Mo1 Si2 in I4/mmm, unsupported (110) film with a thickness of 0.68 nm, made, 3 monolayers by DFT-r2SCAN → density of states at the Fermi level 0.442 states/(eV atom)
SiO2 on polar-face Al0.25Ga0.75N, Al atom (bonded to 1 O at 1.75 Å and 3 N at 1.90 to 1.93 Å; 0.8 Å into the Al0.25Ga0.75N from the interface at the metal face (0001) of Al0.25Ga0.75N) in a stack by HSE06 ΔSCF (remark: atoms' shifts narrowly missed their lab check; one small model of the interface; the frozen core made Al's shifts 12% off in test molecules) → Al 2p CLS vs. mean BE inside Al0.25Ga0.75N 0.01 eV
gaseous RuF⁻, quintet, anion of: ruthenium monofluoride by ωB97X-D3(BJ) → ZPE 0.027 eV, harmonic frequency ωe 441 1/cm
near-interface W_In plus H in an a-HfO2/a-In3GaZn2O8 stack, in the amorphous In3GaZn2O8, 1.3 Å away from interface 1 by TASK (remark: one site in one model; the glass itself may hold the carrier; includes a wider rearrangement of the stack; its depth differs with its charge; the same calculation in HSE06 missed its lab check) → (+4/+3) charge transition level above the VBM of amorphous In3GaZn2O8 1.92 eV, (+3/+1) charge transition level above the VBM of amorphous In3GaZn2O8 1.83 eV
polar orthorhombic (Pca21) HfO2 with Y on 18.8% of the cation sites and compensating vacancies on 4.69% of the O sites, stress-free, one quasi-random Hf26Y6O61 cell by DFT-HSE06 (remark: the polar phase is strongly distorted) → mean static dielectric constant at fixed strain 24.0, εaa(0) at fixed strain, a being the long axis 20.3, κ along b (static, fixed strain) 23.2, static dielectric constant parallel to the polarization axis c at constant strain 28.6
Si3N4 on (001)-oriented Si, Si atom (bonded to 1 H at 1.50 Å and 3 Si at 2.36 to 2.40 Å; bonded to the added H; 2.4 Å into the Si from the interface) at a Si vacancy with added 2 H (charge +1; spin moment 1 μB; 3.8 Å into the Si from the interface) in a stack by r2SCAN ΔSCF on HSE06 geometries (remark: atoms' shifts narrowly missed their lab check; one small model of the interface; the mean of any spin-split line; the frozen core made Si's shifts 12% too large in test molecules) → Si 2p binding energy shift with respect to the average in the interior of defect-free silicon 0.30 eV
formation of the AsH3⁺/SiCl2⁻ ion pair in electron collisions with free SiCl2(AsH3) molecules by CCSD(T)//ωB97X-D3(BJ) (remark: not checked against measurements) → reaction threshold energy from thermochemistry at 0 K 8.66 eV
clean (111) surface of copper, reaction Zr(NMe2)4 → Zr(NMe2)3* + NMe2* (Zr(NMe2)4 = tetrakis(dimethylamido)zirconium) at a full inhibitor layer of acetic acid (bound by AcOH → C2H3O2* + ½ H2; 6.7 per nm²), less one molecule per cell,, 1.48 nm² periodic slab model by r2SCAN+rVV10 (remark: not checked against measurements; a higher saddle may lie on the way; the inhibitors move aside, over an unknown barrier; the top may be a constrained point on the way into the layer) → ETS − E(separated reactants) -0.83 eV, activation barrier from the adsorbed state 0.08 eV, transition-state destabilization by the inhibitor (positive if raised), inhibited minus uninhibited surface at their respective best sites 0.67 eV
aqueous HO2⁻ etch step that breaks the Al-O bond of the Al2O3 model cluster Al(OH)2(H2O)-OAl(OH)2(H2O) but not the etchant's O-O bond, 1 M etchant, 3 more waters treated explicitly, bond from the metal to the incoming group forms first by PBE0-D3(BJ)/SMD//B3LYP-D4 (remark: this method missed its lab check; includes the metal's uptake of water; the metal may hold too few waters; forms with a further bridge, which can be much lower, were left out) → ΔGRC relative to isolated reactants (T = 25 °C) -61.6 kJ mol⁻¹, ΔG of the first intermediate (bond unbroken, new non-aqua ligand on the metal) vs. separated reactants at 25 °C -24.8 kJ mol⁻¹, Gibbs energy of the 2nd intermediate with respect to the infinitely separated reactants at 25 °C (bond retained, new group other than water coordinated to the metal) -45.0 kJ mol⁻¹, G(TS3, 3 H transfers) − ΣG(isolated reactants) at 25 °C -26.1 kJ mol⁻¹, relative Gibbs energy of IM3 (bond unbroken, new non-aqua ligand on the metal center, separated reactants = 0, 25 °C) -58.5 kJ mol⁻¹, G(TS4) − G(separated reactants) for Al-O cleavage at 25 °C -7.2 kJ mol⁻¹
amorphous Al2O3 with 7.2 OH per nm², reaction W(CO)6 → W(CO)5* + CO at a full inhibitor layer of aniline (bound by aniline + OH* → C6H6N* + H2O; 4.5 per nm²), 1.11 nm² cell by optB88-vdW//r2SCAN+rVV10 (remark: not checked against measurements; from a constrained structure, not a true saddle; one patch of a glass that a learned potential made; the slab has a lower form) → ETS − E(separated reactants) 6.82 eV, activation barrier from the adsorbed state 7.30 eV, transition-state destabilization by the inhibitor (positive if raised), inhibited minus uninhibited surface at their respective best sites 6.43 eV
tetragonal (P42/nmc) Hf0.5Zr0.5O2 with Al on 6.25% of the cation sites, Y on 6.25% of the cation sites and compensating vacancies on 3.12% of the O sites, stress-free, one quasi-random Hf14Zr14Al2Y2O62 cell by r2SCAN+rVV10 (remark: not checked against measurements; the tetragonal cell is distorted, and is tetragonal only on average) → mean optical dielectric constant 4.70
gas-phase reaction WCl3(OiPr)3 → WCl2(OiPr)3 + Cl by ωB97M-V//PBE0-D3(BJ) (remark: the functionals disagree widely) → bond dissociation enthalpy, ΔH_298 279.5 kJ mol⁻¹, reaction Gibbs free energy at 298 K and 1 bar 234 kJ mol⁻¹, reaction Gibbs free energy at 500 K and 1 bar 204 kJ mol⁻¹, reaction Gibbs free energy at 700 K and 1 bar 173 kJ mol⁻¹
a free-standing (100) film of 6 cation layers cut from monoclinic (P21/c) Hf0.5Zr0.5O2, Hf and Zr in alternate planes, with 2 × (O replaced by 2 F) on each face per 27 Å² cell by one-shot HSE06 on r2SCAN+rVV10 orbitals and geometries (remark: not checked against measurements; the k-mesh can miss a band edge) → ionization energy averaged over both surfaces 8.09 eV, electron affinity averaged over both surfaces 2.71 eV, theoretical energy gap (counting any surface states) 5.38 eV
hexagonal La2O3 in P-3m1, vanadium replacing lanthanum, most stable configuration of each charge state by DD-r2SCAN (remark: the supercell may bias an open shell's anisotropy; not checked against measurements) → slope of defect formation energy vs. (001) biaxial tensile strain, charge state +1, Fermi level at VBM 206 meV/%, rate of change of the formation energy with uniaxial-stress tensile strain along [100], q = +1, Fermi energy at the valence band edge, lowest value over orientations 32 meV/%, upper limit over orientations of the formation energy vs. tensile strain slope, uniaxial stress along [100], charge +1, Fermi energy at the valence band edge 44 meV/%
(2×1)-reconstructed Si(100) carrying one H on every dimer atom, etch step (*O)(*Si)(*SiH)SiF + HF(g) → (*O)(*Si)SiF2 + *SiH2 (HF breaking the Si-Si dimer bond; O inserted in one of its back bonds), in-plane supercell area: 1.18 nm2 by ωB97M-V//r2SCAN+rVV10 (remark: not checked against measurements) → adsorption energy of the reactant in the initial state, negative when bound -0.36 eV, energy of reaction, separated reactants to product -1.99 eV
In-Ga-Zn oxide (amorphous, 1:1:4 metal atomic ratio), Ga atom (with a share of the trapped electrons; neighbours O at 1.89, 1.91 and 1.94 Å; nearest metal Zn at 2.93 Å; 2.48 Å from the defect) at interstitial H (charge -1; as a hydroxyl; nearest metals Ga at 2.5 Å, In at 2.5 Å, In at 2.6 Å, In at 2.7 Å and Zn at 2.8 Å) by DFT-r2SCAN (remark: a learned potential made the glass; it may ionize in a larger cell; metals trap two of the electrons, and in HSE06 such forms are almost never as stable as charge +1; includes a lasting rearrangement of the glass) → change in s-orbital occupation in the atomic sphere relative to the same atom in the defect-free structure 0.15
reaction AlH* → Al* + H* on Al-terminated γ-TiAl(110) by rev-vdW-DF2 (remark: this method puts whole depositions too far uphill) → energy of reaction with all species adsorbed separately 0.15 eV
pristine Ru(0001) slab, band of the C-C stretch of CH bonded to two C and Ru (mixed with the bend of CH bonded to two C and Ru; the 4th highest in wavenumber of 4 such; one mode per cell) at the reacting site after the step aniline → NHPh* + H* (aniline dissociates at a bond to H), slab model with a cell area of 1.0 nm² by rev-vdW-DF2 (remark: not checked against measurements; the product may have lower forms) → surface-normal component of the infrared intensity per cell 1.1 km/mol
baddeleyite-type HfO2, scandium–hydrogen defect pair (Sc_Hf–H_i), total magnetic moment 1 μB for q = -1 and 0 μB for q = -2 by DFT-HSE06 (remark: one charge is never the lowest (negative U); the pair isn't bound at some charges; the host also self-traps holes; such energies were too low in their lab check) → classical (Franck-Condon) emission energy for radiative hole capture at charge -2 1.25 eV
α-quartz SiO2 in P3221, Mg on Si's site next to N on O's site, charge -1, spin 1, about C1 symmetry, nucleus: O with 1 Si at 1.56 Å and 1 Mg at 1.86 Å, 2.91 Å from the atom with the most spin by DD-PBE0 on HSE06 geometries → isotropic hyperfine parameter a for ¹⁷O -3.27 MHz, anisotropic ¹⁷O hyperfine coupling constant b (A∥ = a + 2b) -1.25 MHz, quadrupolar coupling constant χ of oxygen-17 -2.58 MHz, Voronoi spin population of the atom 0.012 electrons
product complex of the gas-phase silylation Cu(dmap)2 + SiH4 → Cu(SiH3)(dmap) + Hdmap, doublet; Hdmap: 1-dimethylamino-2-propanol, dmap: 1-dimethylamino-2-propoxide by PW6B95-D3(BJ)//ωB97X-D3(BJ) (remark: not checked against measurements) → enthalpy relative to the separated reactants at 298 K 16.4 kJ mol⁻¹
HexSH adsorbed on β-Si3N4(0001) with 6.0 NH2 and 6.0 NH per nm², coverage 0.67 per nm², intact by r2SCAN+rVV10 (remark: not checked against measurements) → Ead (negative values indicate attraction to the surface) -0.64 eV
the gas-phase dissociative ionization e⁻ + InH2(OMe) → InH(OMe)⁺ + H + 2 e⁻ by B2GP-PLYP-D3(BJ)//ωB97X-D3(BJ) (remark: not checked against measurements) → reaction threshold energy from thermochemistry at 0 K 9.79 eV
Si-N bond breaking by H2O (H3PO4-assisted, aqueous, Si3N4 cluster model Si(NH2)F2-NH2), extra explicit waters: 3, etchant: 1 M, mechanism: associative by ωB97M-V/SMD//B3LYP-D4 (remark: this method missed its lab check; ωB97M-V's Si-N barriers are far below those from measured etch rates) → electronic part (gas phase) of the Gibbs activation barrier at 25 °C 97.5 kJ mol⁻¹, implicit solvation contribution to the free energy barrier at 25 °C -18.1 kJ mol⁻¹, ΔZPE term of the free-energy barrier ΔG‡ at 25 °C -11.4 kJ mol⁻¹, thermal contribution to the activation enthalpy (excluding zero-point energy) at 25 °C 3.1 kJ mol⁻¹, entropy correction (-TΔS) to the Gibbs activation energy at 25 °C -8.9 kJ mol⁻¹
gas-phase oxidative addition Ru(Me-amd)2(CO) + H2O → RuH(Me-amd)2(OH)(CO), Me-amd: N,N'-dimethylacetamidinate by ωB97X-D3(BJ) → entropy of the singlet transition state relative to the separated reactants at 298 K and 1 bar -172.7 J/(mol K), zero-point energy of the singlet transition state relative to the separated reactants 3.2 kJ mol⁻¹
Nb,N-codoped monoclinic HfO2 (P21/c) with Nb on 12.5% of cation sites and N on 6.25% of anion sites, σ = 0, single SQS configuration, Hf28Nb4O60N4 by DFT-HSE06 (remark: not checked against measurements) → mean optical dielectric constant 4.66
InGaZnO4 (amorphous), Ga atom (bonded to 4 O; 2.85 Å from the defect) at interstitial H (charge -1; as H on metal; nearest metals Ga at 1.6 Å, Zn at 1.8 Å, Ga at 2.9 Å, In at 3.0 Å and Ga at 3.2 Å) by HSE06 on r2SCAN geometries (remark: such values missed their lab check; a learned potential made the glass; usually not the lowest form at this charge) → ⁷¹Ga quadrupolar coupling constant C_Q -14.7 MHz
Al3 Nb1 in I4/mmm, hydrogen trapped by the niobium vacancy, H adjacent to 4 Al, relative to the defect-free crystal and gas-phase H2, pure Nb as reservoir for the removed Nb by DFT-r2SCAN (remark: not checked against measurements) → energy of solution ΔE_sol (ZPE not included) 3.08 eV, ZPE-corrected solution energy 3.08 eV
PbTiO3(001) thin-film capacitor (polar tetragonal P4mm phase) with Rh-terminated RhAl(001) electrodes at zero bias (short circuit), ferroelectric thickness 17 cation layers, TiO2 terminal planes, CsCl-structure RhAl contacts strained to match the film, ideally abrupt interfaces, one domain by HSE06 band edges on the r2SCAN+rVV10 line-up (remark: this method missed its lab check; the electrode is strained by up to 7.8%; carriers spilled into the film in r2SCAN+rVV10, so barriers and fields reflect a pinned band edge, not the interface) → n-type SBH (polarization away from the interface) 1.26 eV, Schottky barrier for electrons ΦBn (P toward the contact) 0.16 eV, hole Schottky barrier height with polarization pointing away from the interface 1.64 eV, p-type Schottky barrier with polarisation pointing towards the interface 2.74 eV
a-MoO3 with 4.1 OH/nm² (Mo native oxide model), bis(ethylcyclopentadienyl)ruthenium adsorbed, 1.46 nm² periodic slab model by HSE06-D3(BJ)//r2SCAN+rVV10 (remark: not checked against measurements; an electron probably moves on adsorption; its electronic state is in doubt; one patch of a glass that a learned potential made; the adsorbed molecule is an ion) → ΔE_ads for the molecularly adsorbed state (negative = stable) -1.62 eV
m-ZrO2 (010) slab in vacuum (P21/c, 5 cation layers), without adsorbed species by r2SCAN+rVV10 (remark: not checked against measurements; it may have no barrier to the lower form; only metastable) → surface energy (mean of both faces) 1.96 J m-2, energy difference E − Em (m: bulk monoclinic P21/c phase) 656.4 meV per cation, E − E_min (E_min: lowest energy found for this film) 118 meV per cation, absolute difference in E_vac between the top and bottom surfaces 0.16 eV
F-terminated bixbyite In2O3(111) (3.4 F nm⁻²), reaction In* + 3 F* + 3 C2H6(g) → In vacancy + In(C2H5)3(g) + 3 HF(g) at a top In atom (originally bonded to 3 O and 3 F), in-plane supercell area: 1.78 nm2 by r2SCAN+rVV10 (remark: this method missed its lab check on which materials etch) → overall energy of reaction per atom etched 9.60 eV